- CsVI₃ in P6₃/mmc, without spin polarization: LDA (remark: doubtful: it includes the strain energy of another functional's geometry) energy relative to the ferromagnetic start 926.9 meV per V atom
- HfVO₄ in P4̄2₁m, without spin polarization: TPSS (remark: doubtful: it includes the strain energy of another functional's geometry) energy relative to the ferromagnetic start 221.7 meV per V atom
- VTaO4 in I-4m2, no spin: r2SCAN (remark: doubtful: it includes the strain energy of another functional's geometry) energy relative to the ferromagnetic start 1076 meV per V atom
- orthorhombic LaVO₃, without spin polarization: r2SCAN+rVV10 (remark: doubtful: it includes the strain energy of another functional's geometry) energy relative to the ferromagnetic start 621.9 meV per V atom
- PbVO3 in P4mm, spins alternating (100) planes: PBE (remark: doubtful: it includes the strain energy of another functional's geometry) energy relative to the ferromagnetic start -8.04 meV per V atom
- VHfSSe₃ in P3m1, ferromagnetic (101̄0) planes stacked antiferromagnetically: LDA (remark: doubtful: it includes the strain energy of another functional's geometry) energy relative to the ferromagnetic start 5.20 meV per V atom
- VSeO₄ in P2₁/c, ferromagnetic (010) planes stacked antiferromagnetically: PBE (remark: doubtful: it includes the strain energy of another functional's geometry) energy relative to the ferromagnetic start 1.10 meV per V atom
- VNbO₄ in I4̄m2, ferromagnetic (101) planes stacked antiferromagnetically: PBE (remark: doubtful: it includes the strain energy of another functional's geometry) energy relative to the ferromagnetic start 94.56 meV per V atom
- spinel Mg₂VO₄, ferromagnetic (001) planes stacked antiferromagnetically: LAK (remark: doubtful: it includes the strain energy of another functional's geometry) energy relative to the ferromagnetic start 34.83 meV per V atom
- CrVO4-type PVO₄ in Cmcm, without spin polarization: PBE (remark: doubtful: it includes the strain energy of another functional's geometry) energy relative to the ferromagnetic start 705.1 meV per V atom
- calcite-type VBO₃ in R3̄c, without spin polarization: r2SCAN (remark: doubtful: it includes the strain energy of another functional's geometry) energy relative to the ferromagnetic start 1395 meV per V atom
- NaLaVO₄ in I4mm, without spin polarization: PBE energy relative to the ferromagnetic start 59.75 meV per V atom
- V₂CN in P3̄m1, without spin polarization: PBE (remark: doubtful: it includes the strain energy of another functional's geometry) energy relative to the ferromagnetic start 4.77 meV per V atom
- Hf₃VCN₃ in Amm2, without spin polarization: r2SCAN (remark: doubtful: it includes the strain energy of another functional's geometry) energy relative to the ferromagnetic start 272.6 meV per V atom
- ZrVPt2Si2 in Pmn21, no spin: LDA (remark: doubtful: it includes the strain energy of another functional's geometry) energy relative to the ferromagnetic start 7.66 meV per V atom
- CsVBr₃ in P6₃/mmc, without spin polarization: PBEsol energy relative to the ferromagnetic start 760.3 meV per V atom
- NbV₃O₈ in Cm, without spin polarization: PBE (remark: doubtful: it includes the strain energy of another functional's geometry) energy relative to the ferromagnetic start 86.19 meV per V atom
- HfV2O6 in C222, spins alternating (110) planes: rSCAN (remark: doubtful: it includes the strain energy of another functional's geometry) energy relative to the ferromagnetic start 139.9 meV per V atom
- V₃InO₆ in R3, without spin polarization: r2SCAN (remark: doubtful: it includes the strain energy of another functional's geometry) energy relative to the ferromagnetic start 215.3 meV per V atom
- SbVS₄ in P6̄m2, ferromagnetic (101̄0) planes stacked antiferromagnetically: vdW-DF-cx (remark: doubtful: it includes the strain energy of another functional's geometry) energy relative to the ferromagnetic start 26.39 meV per V atom
- VTaSe₄ in P6̄m2, ferromagnetic (0001) planes stacked antiferromagnetically: PBE (remark: doubtful: it includes the strain energy of another functional's geometry) energy relative to the ferromagnetic start 5.96 meV per V atom
- LaYV₂O₆ in P3̄m1, ferromagnetic (0001) planes stacked antiferromagnetically: PBE (remark: doubtful: it includes the strain energy of another functional's geometry) energy relative to the ferromagnetic start -1.94 meV per V atom
- Ta₂VO₆ in P4₂/mnm, ferromagnetic (001) planes stacked antiferromagnetically: BLYP (remark: doubtful: it includes the strain energy of another functional's geometry) energy relative to the ferromagnetic start -3.06 meV per V atom
- WVO4 in P21/c, no spin: r2SCAN (remark: doubtful: it includes the strain energy of another functional's geometry) energy relative to the ferromagnetic start 567.3 meV per V atom